Calculated properties

(H3O)CoCl3 in R3c was studied in r²SCAN, where its calculated band gap Eg equals 1.68 eV.
CsMnVO4 in I-4 was studied in r²SCAN+U, where its mean atomic volume equals 20.6 Å³ per atom.
Within GGA-PBE, Fe2ZrO3F4 in Pmna is found to have a maximum magnetic moment on an individual atom of 2.85 μ_B, a saturation magnetic polarisation Js of 0.00 T, an unsigned degree of spin polarisation at EF of 0.0 % and a magnetic energy difference ΔE = E_other − EFM (lowest-energy other order) of -567 meV per magnetic atom.
K2NaSb in P4/nmm was studied in HSE, where its calculated Eg^dir equals 1.44 eV.